Calculated properties

[r2SCAN with HSE06's shift] amorphous Ge27Sb10Te41Se22 (remark: a learned potential made the glass): real part of the refractive index at 1550 nm = 4.018
[r2SCAN+rVV10] glassy P15Te85 (at.%) (remark: a learned potential made the glass): density = 5.474 g/cc, Young's modulus (Y) = 20.1 GPa, average coordination number = 2.38, average bond length d_avg = 2.747 angstrom, formation energy = 0.146 eV/atom